When ruthenium platinum nickel silicide (RuPt₄NiSi₄) [Amm2, no. 38] is calculated with DFT-r2SCAN (remark: doubtful), the N(E) within ~0.2 eV of E_F is 0.399 states/eV per atom.